crystal	space group	case	functional	remark	surface energy γ [J m-2]
tetragonal strontium nickel silver germanide SrNiAgGe	P4/nmm, tetragonal	(100) face, 5.9 Å thin film	LDA	doubtful: it includes the strain energy of another functional's geometry	1.0